HSE06@PBE gives H2CdO2 (Cm) (-1% uniaxial strain along [100]) a computed minimum direct band gap of 3.318 eV.